Calculated properties

GaLi2BO4 in Pc, monoclinic
functional: r2SCAN
volume per atom: 8.9 A^3/atom

TiFeCsO4 in R32, rhombohedral
functional: r2SCAN+U
volume per atom: 20.9 A^3/atom